C_i near the SiO2/4H-SiC interface, polar (0001) and (000-1) faces, C-face (000-1) 4H-SiC/a-SiO2 interface 2, 4.5 Å into the SiO2, 1 O + 1 Si bonds when charged +2, 1 O + 2 Si bonds when charged -2 / TASK (remark: one site in one model; includes a wider rearrangement of the stack; its rebonding leaves an atom further out short of a bond; involves a charge that breaks a bond of the interface's own; not converged with the cell's size; the same calculation in HSE06 missed its lab check) / defect effective U parameter centered on charge state 0: 2.18 eV / defect effective U parameter centered on charge state -1: 0.89 eV